Calculated properties

## LaAlO3 (amorphous), reaction La-O + H2 → La-H + H-O of one molecule with one La-O bond, at one 2.4 Å bond picked for a low transition state, with the attacked La bonded to 7 O, and the leaving O to 1 Al and 2 La at angles of 102° and 125° to the bond, with the molecule beside it, before it reacts
r²SCAN+rVV10 results
remark: a learned potential made the glass
q_Bader(attacked La): 2.19 e
Bader charge on the leaving O atom: -1.49 e
Bader charge on the attacking H atom of the molecule: -0.12 e
Bader effective charge of the H atom that undergoes transfer: 0.08 e